First-principles data

Within DFT (LDA), vacancy-compensated Ca-doped ZrO₂ in the antipolar Pbca structure, 3.12% Ca on cation sites, 1.56% V_O on O sites (clamped to the polar phase's (111) plane at -2% biaxial strain, in its own lowest orientation, one quasi-random Zr31CaO63 cell) (remark: not checked against measurements) is found to have a min(apc, bpc, cpc) of 4.965 Å, a pseudocubic lattice parameter bpc, with apc ≤ bpc ≤ cpc of 5.021 Å and a maximum pseudocubic lattice parameter of 5.176 Å.
Within DFT (r2SCAN), tetragonal (P42/nmc) HfO₂ doped with 12.5 at.% Ti (cation basis) (clamped to the polar phase's (001) plane at +2% biaxial strain, in its own lowest orientation, one quasi-random Hf28Ti4O64 cell) (remark: not checked against measurements; the tetragonal cell is distorted, and is tetragonal only on average) is found to have a min(apc, bpc, cpc) of 5.018 Å, a pseudocubic lattice parameter bpc, with apc ≤ bpc ≤ cpc of 5.090 Å and a maximum pseudocubic lattice parameter of 5.343 Å.
polar Pca2₁ Hf₀.₅Zr₀.₅O₂ containing Y on 6.25% of cation sites together with compensating O-site vacancies on 1.56% of O sites (clamped to the polar phase's (111) plane at 0% biaxial strain, in its own lowest orientation, one quasi-random Hf15Zr15Y2O63 cell) was studied in DFT (LDA) (remark: not checked against measurements), where its min(apc, bpc, cpc) equals 5.015 Å, its pseudocubic lattice parameter bpc, with apc ≤ bpc ≤ cpc equals 5.049 Å and its maximum pseudocubic lattice parameter equals 5.201 Å.
monoclinic (P21/c) ZrO2 with Gd on 6.25% of the cation sites and compensating vacancies on 1.56% of the O sites (clamped to the polar phase's (001) plane at +3% biaxial strain, in its own lowest orientation, one quasi-random Zr30Gd2O63 cell) was studied in DFT (PBEsol) (remark: not checked against measurements), where its min(apc, bpc, cpc) equals 5.138 Å, its pseudocubic lattice parameter bpc, with apc ≤ bpc ≤ cpc equals 5.229 Å and its maximum pseudocubic lattice parameter equals 5.420 Å.
Within DFT (LDA), Ti-doped monoclinic ZrO₂ (P21/c) with 6.25% of cation sites substituted (clamped to the polar phase's (111) plane at 0% biaxial strain, in its own lowest orientation, one quasi-random Zr30Ti2O64 cell) (remark: not checked against measurements; the monoclinic phase is strongly distorted) is found to have a min(apc, bpc, cpc) of 5.026 Å, a pseudocubic lattice parameter bpc, with apc ≤ bpc ≤ cpc of 5.130 Å and a maximum pseudocubic lattice parameter of 5.332 Å.
Within r2SCAN+rVV10, polar Pca2₁ ZrO₂ containing Y on 6.25% of cation sites together with compensating O-site vacancies on 1.56% of O sites (clamped to the polar phase's (001) plane at -3% biaxial strain, in its own lowest orientation, one quasi-random Zr30Y2O63 cell) (remark: not checked against measurements) is found to have a min(apc, bpc, cpc) of 4.924 Å, a pseudocubic lattice parameter bpc, with apc ≤ bpc ≤ cpc of 5.122 Å and a maximum pseudocubic lattice parameter of 5.343 Å.
Within DFT (PBEsol), antipolar orthorhombic (Pbca) Hf0.5Zr0.5O2 with Ga on 6.25% of the cation sites and compensating vacancies on 1.56% of the O sites (clamped to the polar phase's (111) plane at -2% biaxial strain, in its own lowest orientation, one quasi-random Hf15Zr15Ga2O63 cell) (remark: not checked against measurements) is found to have a min(apc, bpc, cpc) of 4.960 Å, a pseudocubic lattice parameter bpc, with apc ≤ bpc ≤ cpc of 5.028 Å and a maximum pseudocubic lattice parameter of 5.182 Å.
t-phase HfO₂ (space group P42/nmc) with 6.25 cation% Sc and 6.25 cation% Nb (stress-free, one quasi-random Hf28Sc2Nb2O64 cell) was studied in r2SCAN+rVV10 (remark: not checked against measurements), where its min(apc, bpc, cpc) equals 5.049 Å, its pseudocubic lattice parameter bpc, with apc ≤ bpc ≤ cpc equals 5.050 Å and its maximum pseudocubic lattice parameter equals 5.183 Å.
the orthorhombic antipolar polymorph of HfO₂ with Pbca symmetry (clamped to the polar phase's (011) plane at -2% biaxial strain, in its own lowest orientation) was studied in DFT (LDA) (remark: not checked against measurements), where its min(apc, bpc, cpc) equals 4.957 Å, its pseudocubic lattice parameter bpc, with apc ≤ bpc ≤ cpc equals 4.993 Å and its maximum pseudocubic lattice parameter equals 5.079 Å.
Within DFT (LDA), polar orthorhombic (Pca21) ZrO2 (clamped to the polar phase's (111) plane at -1% biaxial strain, in its own lowest orientation) (remark: not checked against measurements) is found to have a min(apc, bpc, cpc) of 5.002 Å, a pseudocubic lattice parameter bpc, with apc ≤ bpc ≤ cpc of 5.010 Å and a maximum pseudocubic lattice parameter of 5.191 Å.
ZrO₂ in the monoclinic P21/c phase with cation-site fractions of 12.5% Y and 6.25% Ti and a compensating O-site vacancy fraction of 3.12% (stress-free, one quasi-random Zr26Y4Ti2O62 cell) was studied in hybrid DFT (HSE06) (remark: not checked against measurements), where its min(apc, bpc, cpc) equals 5.196 Å, its pseudocubic lattice parameter bpc, with apc ≤ bpc ≤ cpc equals 5.210 Å and its maximum pseudocubic lattice parameter equals 5.333 Å.
Within r2SCAN+rVV10, Cd-substituted m-phase HfO₂ (P21/c) with a Cd cation fraction of 9.38% and a compensating O-vacancy fraction of 4.69% (stress-free, one quasi-random Hf29Cd3O61 cell) (remark: not checked against measurements) is found to have a min(apc, bpc, cpc) of 5.118 Å, a pseudocubic lattice parameter bpc, with apc ≤ bpc ≤ cpc of 5.171 Å and a maximum pseudocubic lattice parameter of 5.291 Å.
Within DFT (r2SCAN), antipolar orthorhombic ZrO₂ (Pbca) with 3.12% of the cations replaced by Gd and 1.56% of the anions by F (stress-free, one quasi-random Zr31GdO63F cell) (remark: not checked against measurements) is found to have a min(apc, bpc, cpc) of 5.057 Å, a pseudocubic lattice parameter bpc, with apc ≤ bpc ≤ cpc of 5.113 Å and a maximum pseudocubic lattice parameter of 5.279 Å.
Y-substituted m-phase ZrO₂ (P21/c) with an Y cation fraction of 18.8% and a compensating O-vacancy fraction of 4.69% (stress-free, one quasi-random Zr26Y6O61 cell) was studied in DFT (r2SCAN), where its min(apc, bpc, cpc) equals 5.222 Å, its pseudocubic lattice parameter bpc, with apc ≤ bpc ≤ cpc equals 5.244 Å and its maximum pseudocubic lattice parameter equals 5.364 Å.
tetragonal (P42/nmc) ZrO2 with Ga on 6.25% of the cation sites and compensating vacancies on 1.56% of the O sites (clamped to the polar phase's (111) plane at -2% biaxial strain, in its own lowest orientation, one quasi-random Zr30Ga2O63 cell) was studied in DFT (LDA) (remark: not checked against measurements), where its min(apc, bpc, cpc) equals 5.006 Å, its pseudocubic lattice parameter bpc, with apc ≤ bpc ≤ cpc equals 5.015 Å and its maximum pseudocubic lattice parameter equals 5.120 Å.
Ca-substituted m-phase HfO₂ (P21/c) with a Ca cation fraction of 3.12% and a compensating O-vacancy fraction of 1.56% (clamped to the polar phase's (111) plane at -1% biaxial strain, in its own lowest orientation, one quasi-random Hf31CaO63 cell) was studied in DFT (LDA) (remark: not checked against measurements; the monoclinic phase is strongly distorted), where its min(apc, bpc, cpc) equals 4.999 Å, its pseudocubic lattice parameter bpc, with apc ≤ bpc ≤ cpc equals 5.110 Å and its maximum pseudocubic lattice parameter equals 5.311 Å.